Calculated properties

compound & space group & method & result \\
\hline
monoclinic titanium monoxide & C2/m, no. 12 & r2SCAN+U & MFP above which phonons contribute half of κ_L at 300 K from the Boltzmann transport equation with r²SCAN+U 64.8 nm; r2SCAN+U BTE 4ph share of heat-carrying phonon scattering at T = 300 K 3.0 % \\
monoclinic Pb8Ti8O23 & Pm, no. 6 & r2SCAN+U & MFP above which phonons contribute half of κ_L at 300 K from the Boltzmann transport equation with r²SCAN+U 11.1 nm; r2SCAN+U BTE 4ph share of heat-carrying phonon scattering at T = 300 K 12.7 % \\
orthorhombic LiNiCr(PO4)2 & Pmn2_1, no. 31 & r2SCAN+U & MFP above which phonons contribute half of κ_L at 300 K from the Boltzmann transport equation with r²SCAN+U 51.4 nm; r2SCAN+U BTE 4ph share of heat-carrying phonon scattering at T = 300 K 4.2 % \\
triclinic copper titanate & P-1, no. 2 & r2SCAN+U & MFP above which phonons contribute half of κ_L at 300 K from the Boltzmann transport equation with r²SCAN+U 46.0 nm; r2SCAN+U BTE 4ph share of heat-carrying phonon scattering at T = 300 K 11.3 %; r2SCAN+U isotope effect P = κ_pure/κ_nat − 1 on the lattice thermal conductivity at 300 K 0.5 % \\